First-principles data

Calculations on the (110) surface of NbIr5Ga4 (space group P4/mmm) (8.3 Å film) with HSE06 yield a work function Φ of 4.92 eV.
With GGA-PBEsol, we obtain for the point defect Zn(Cr) (site 2 of 2) in RhCr3S6 (space group R-3) (1 in 9) a cell length a of 5.806 angstrom, a cell parameter along the c axis of 16.44 angstrom, an average distance from the dopant site to its 6 nearest neighbors of 2.455 angstrom and a change in average atomic volume of 0.479 %.